Computed values

formula	space group	case	functional	remark	result
Hf4Co7Ge6	Im-3m, no. 229	Nb replacing Co (6-fold site), substitution level 1/14	HSE06 hybrid DFT	-	substitution energy -0.34 eV
LaRuFeP2	I-4m2, no. 119	Hf replacing La, substitution level 1/5	r2SCAN meta-GGA	-	density of states within about 0.4 eV of the Fermi level 0.497 states/eV per atom
IrAg2Zn8	Immm, no. 71	(001)-oriented surface, 11.3 Å thin film	DFT (PBEsol)	doubtful	density of states within about 0.2 eV of the Fermi level 0.333 states/eV per atom
YScAl2N4	R3m, no. 160	(11-20)-oriented surface, 7.8 Å thin film	r2SCAN meta-GGA	-	ionization potential 3.63 eV
Ba2Cu3Se2O2	I4/mmm, no. 139	(100)-oriented surface, 8.0 Å thin film	r2SCAN meta-GGA	doubtful	work function 4.29 eV
MnFe3Co	Cmmm	(010) surface, 9.9 Å film	HISS	doubtful: it includes the strain energy of another functional's geometry	surface energy 1.93 J/m2
Ca2CuO3	Immm, no. 71	(100)-oriented surface, 8.1 Å thin film	r2SCAN meta-GGA	-	surface energy 1.68 J/m2
LaAg2Zn2	-	(100) surface slab, ca. 8 Å thick, in the ordered crystal's own setting	SOGGA	-	density of states within about 0.2 eV of the Fermi level 0.598 states/eV per atom